Computed values

- In2SeS (P-6m2), +2% biaxial strain in the (0001) plane: vdW-DF-C09 elastic strain energy 5.258 meV per atom, average in-plane stress (tensile positive) 1.481 GPa
- BaSrZr2O6 (Pmm2), +2.4% uniaxial strain along [001], other dimensions held: MACE-MPA-0 (machine-learned potential) elastic strain energy 5.156 meV per atom, tension-positive uniaxial stress 4.063 GPa